DFT results

According to r²SCAN, In2SnO4 (Fd-3m) has a total magnetic moment per atom of 0.0 Bohr magnetons per atom. At the HSE level, Mn11GaGe11BO36 (P1) (remark: the magnetic order is undecided) shows a total magnetic moment per atom of 0.1 Bohr magnetons per atom.